Calculated properties

| Compound | Space group | Case | Functional | Remark | Density of states within about 0.4 eV of the Fermi level [states/eV per atom] |
|---|---|---|---|---|---|
| BaTaO3 | Pm-3m | Ca substituting for Ba, 1 in 8 | GGA-PBE | doubtful | 0.265 |
| Ti3NbAl2C2 | P3m1 | Cl substituting for C (next to 6 Ti), 1 in 8 | GGA-PBEsol | - | 0.422 |
| trigonal HfN$_{2}$Ti | P3m1, #156 | O$_\text{N}$ (site 4 of 6), doped with 5.56% oxygen | vdW-DF2 | - | 0.376 |
| A15 Mo3Al | Pm-3n | - | AM05 | - | 0.439 |